formula	symmetry	case	method	bulk modulus [GPa]
ordered In0.5Al0.5N	#160	+3% biaxial strain in the (0001) plane	DFT (PBEsol)	135
Rb2PdC2	#164	-	DFT (PBEsol)	35